Calculated properties

Within LDA, Zr2Cu3AgGe4 (C222, no. 21) (remark: doubtful: it includes the strain energy of another functional's geometry) is found to have a ΔEf of -0.25 eV/atom.
Within HSE06, Lu3NbO7 (Cmcm, no. 63) (remark: doubtful: it includes the strain energy of another functional's geometry) is found to have a ΔEf of -3.40 eV/atom.
LuAg2O4 (I4_1/a, no. 88) was studied in GGA-PBEsol, where its ΔEf equals -1.40 eV/atom.
Within r²SCAN, LaRhSi2 (Cmcm, no. 63) is found to have a ΔEf of -1.00 eV/atom.